DFT results

When BSeTa (space group R3̄m, no. 166) is calculated with r2SCAN meta-GGA, the bulk modulus K is 57 GPa.
We ran HSE06 hybrid DFT on SrCaGe (space group Pnma) and found that its theoretical smallest direct band-gap energy Eg,dir is 0.87 eV, its density is 3.59 g/cm^3 and its energy relative to competing phases is -31 meV/atom.
When MoSeTe (space group P3̄m1, no. 164) is calculated with Slack's formula on r2SCAN+D4's elastic constants, the κL (Slack, 300 K) is 5.4 W/(m·K).
We ran r2SCAN+rVV10 on Ag₂GeHgSe₄ (space group I4̄2m, no. 121) and found that its net magnetization is 0.00 Bohr magnetons per atom.